B6NP4As in P3m1
functional: TM
formation enthalpy: -0.2 eV/atom

TiIr4Al3 in P4/mmm
functional: mBEEF
remark: doubtful: it includes the strain energy of another functional's geometry
formation enthalpy: -1.1 eV/atom

Au2Al2GeO6 in C2/m
functional: SevenNet-l3i5 (machine-learned potential)
formation enthalpy: -1.8 eV/atom

Ti2HfC in P6_3/mmc, No. 194
functional: RPA@r2SCAN
remark: doubtful: it includes the strain energy of another functional's geometry
formation enthalpy: -0.5 eV/atom